Computed values

rev-vdW-DF2 run on CH3C(CH3)NCH on the Ni/Si-terminated (111) surface of NiSi finished: minimum adsorbate–surface C–Si distance = 1.95 Å, minimum adsorbate–surface N–Si distance = 1.93 Å, longest intra-adsorbate C-N bond length = 1.46 Å, maximum C-C bond length within the adsorbate = 1.50 Å
rev-vdW-DF2 run on surface-bound cyclo[CH2CH2CH2CH2CH] on Si-terminated TiSi2(111) in the C54 structure finished: minimum adsorbate–surface C–Si distance = 1.92 Å, minimum adsorbate–surface H–Ti distance = 2.13 Å, maximum C-C bond length within the adsorbate = 1.56 Å
rev-vdW-DF2 run on CH3 adsorbed on the Si-terminated CoSi2(111) surface precovered with 16.1 Si atoms/nm², cell cross-section 1.12 nm^2 finished: minimum adsorbate–surface C–Si distance = 1.89 Å, internal C-H bond length of the adsorbate = 1.10 Å